First-principles data

1. cubic vanadium metal (space group No. 229), mode I cleavage on (110), interlayer spacing 2.11 Å at the cleavage plane: DFT-r2SCAN (remark: r2SCAN probably overstates the clean faces' magnetism) largest site magnetic moment with the two halves pulled rigidly apart by 1.05 Å 0.42 Bohr magnetons, largest site magnetic moment with the two halves pulled rigidly apart by 1.4 Å 0.54 Bohr magnetons, largest site magnetic moment with the two halves pulled rigidly apart by 1.9 Å 0.74 Bohr magnetons, largest site magnetic moment with the two halves pulled rigidly apart by 2.6 Å 0.84 Bohr magnetons, largest site magnetic moment with the two halves pulled rigidly apart by 3.6 Å 0.85 Bohr magnetons, largest magnetic moment on any atom after complete rigid separation 0.86 Bohr magnetons